Calculated properties

The band of the O-H stretch of hydrogen-bonded OH bonded to Si (2 modes per cell) at the reacting site before the step Hf-O-H* + ZnEt2 → Hf-O-ZnEt* + C2H6 (earlier: HfCl4 binds at O-H and loses Cl as HCl, then H2O replaces the grafted group's Cl with OH, releasing HCl (three times)) on alpha-cristobalite SiO₂ (101) surface carrying 4.9 × 10¹⁴ single silanols/cm² (1.6 nm² cell) was studied in r2SCAN+rVV10, where its average interatomic distance in the bonds that stretch equals 0.983 Å, its bond-projected interatomic force constant in Cartesian coordinates equals 39.5 eV/Å² and its H···O hydrogen-bond length equals 1.77 Å.